First-principles data

Task: estimate the TASK on r²SCAN geometries result for heavily sodium-doped ZnTe (F-43m, 1.1×10²¹ dopant atoms/cm³ on 6.25% of the zinc sites) (periodically arranged neutral impurities, cell dimensions from r2SCAN+rVV10 for the undoped crystal, no spin-orbit interaction) (remark: not checked against measurements).
Answer: band velocity relative to the undoped band's (corrected for the array's band folding, at the Fermi surface) 0.84, spectral weight kept by the unfolded band (at the Fermi surface) 80 %, share of the band on Na (at the Fermi surface) 0.2 % and share of the band on the replaced atom before doping (at the Fermi surface) 1.1 %